Simulation summary

When monoclinic TaMg2N3 in C2/m is calculated with HSE06, the calculated band gap is 2.15 eV.
When tetragonal CaTe2O5 in P42/nbc is calculated with r2SCAN, the calculated band gap is 3.62 eV.
When NbMoSb3Se2S2 in P-1 is calculated with r2SCAN+D4, the calculated band gap is 0.00 eV.
When triclinic W8Sn2Se13S16 in P-1 is calculated with HSE06, the calculated band gap is 1.11 eV.
We ran HSE06 on orthorhombic MoNbAgS4 in Cmcm and found that its calculated band gap is 0.80 eV.
We ran HSE06 on trigonal RuNaO3 in P-31c and found that its calculated band gap is 2.24 eV.
We ran HSEsol on SiAs2O5 in P21 and found that its calculated band gap is 5.35 eV.
We ran r2SCAN on Ti6GaC3 in P21/m and found that its calculated band gap is 0.00 eV.